Computed values

With LAK on r2SCAN geometries, we obtain for cerium-doped R3m InGaZnO4 with a dopant concentration of 1.4×10²¹ cm⁻³ (11.1% of the indium sites) (layered Ga/Zn ordering, periodically repeated neutral impurities, r2SCAN lattice of the pure host crystal, spin-orbit coupling not included) (remark: not checked against measurements; dopant states pin the Fermi level, so the carrier count is an estimate) a mean energy of the second-lowest majority-spin Ce f level in the conduction band (above the valence band edge) of 4.43 eV, a bottom of the second-lowest majority-spin Ce f level in the conduction band (above the valence band edge) of 4.24 eV, a top of the second-lowest majority-spin Ce f level in the conduction band (above the valence band edge) of 4.58 eV, a filling of the second-lowest majority-spin Ce f level in the conduction band of 0.0 % and a share on Ce of the second-lowest majority-spin Ce f level in the conduction band of 87 %.